Computed values

boron-doped wurtzite Al0.67Sc0.33N (8.33% of cation sites), biaxially strained (0%) (0001) film, single Al28Sc16B4N48 SQS, coherent polarization reversal through the layered hexagonal phase by LDA (remark: not checked against measurements) -> polarisation switching barrier 156.2 meV per formula unit, ΔE between final and initial polarization states, E_final − E_initial, with dopants kept on their original sites 19.7 meV per formula unit
reaction ReO2(OH)(g) + e⁻ → ReO2(g) + OH⁺(g) + 2e⁻ by CCSD(T)//ωB97X-D3(BJ) (remark: not checked against measurements; some of this molecule's thresholds have a large triples correction) -> 0 K thermochemical threshold energy 18.15 eV
Si dangling bond back-bonded to three O atoms near the interface of SiO2 on Si0.5Ge0.5(001) strained to Si, 3.6 Å into the amorphous SiO2 from interface 2, total charge +1, reaction: Si-H + H on an anion → bare Si + H2 by HISS (remark: one path at one site in one model; the same calculation in HSE06 missed its lab check) -> energy of the reaction's starting state measured from an isolated uncharged dangling bond, H2 in vacuum and a hole at the Si0.5Ge0.5 valence-band top -0.42 eV, saddle-point energy referenced to the lone neutral dangling bond, a free H2 molecule and a hole at the Si0.5Ge0.5 VBM 0.45 eV, relative energy of the final state (zero = isolated neutral dangling bond + H2 gas + hole at EV of Si0.5Ge0.5) 0.02 eV
rutile SnO2 (P42/mnm, no. 136), gallium substitutional on tin (Ga_Sn), charge +1, spin 1, about C2v symmetry, nucleus: Sn with 6 O at 2.05 to 2.09 Å, 3.57 Å from the atom with the most spin, mean of 4 alike by DD-PBE0 on HSE06 geometries -> Voronoi atomic spin population ρ -0.001 electrons
anosovite-type Ta3N5, ruthenium substitutional on tantalum (Ru_Ta), Wyckoff position 8f, coordinated by 6 N at 2.09 Å on average by r2SCAN with HSE06 band edges (remark: a further charge may be stable) -> upper limit of the stable charge-state range 3 e
rock-salt TiC (Fm-3m, no. 225), interstitial oxygen atom (O_i), in the energetically most favorable arrangement on its migration route by r²SCAN (remark: not checked against measurements) -> V_rel 7.1 Å^3
gaseous TaCl2(NMe2), name: dichloro(dimethylamido)tantalum by ωB97M-V//ωB97X-D3(BJ) (remark: a ground state's spin is unsure; spin-contaminated) -> E(triplet) − E(singlet) 0.11 eV
gaseous Mo(PH3), name: (phosphine)molybdenum by CCSD(T)//ωB97X-D3(BJ) (remark: not checked against measurements; a species has a lower, rearranged form; the ion is at best metastable) -> adiabatic electron affinity Eea 0.49 eV